formula	space group	case	functional	remark	result
amorphous InGaZnO4 quenched at 3 K/ps	-	Zn atom (bonded to 4 O at 1.96 to 2.03 Å), melt-quench model no. 6, without defects	r2SCAN with semicore states	such values missed their lab check; a learned potential made the glass	quadrupole coupling C_Q of ⁶⁷Zn 8.1 MHz
hexagonal La2O3	P-3m1	substitutional Sn impurity at the La site, net magnetization 1 μB (q = -2), 0 μB (q = -3)	r²SCAN	one charge is never the lowest (negative U); the same atoms are lower as another defect	mass-weighted displacement ΔQ between the charge states (-2/-3) 4.08 amu^½ Å; largest displacement of an atom between the charge states (-2/-3) 0.25 Å